DFT results

| Compound | Space group | Functional | Remark | E_form [eV atom⁻¹] |
|---|---|---|---|---|
| Li2GeWS6 | R3 | DFT-PBE | doubtful: it includes the strain energy of another functional's geometry | -0.6 |
| BaZnF₄ | R3̄m | rev-vdW-DF2 | doubtful: it includes the strain energy of another functional's geometry | -3.0 |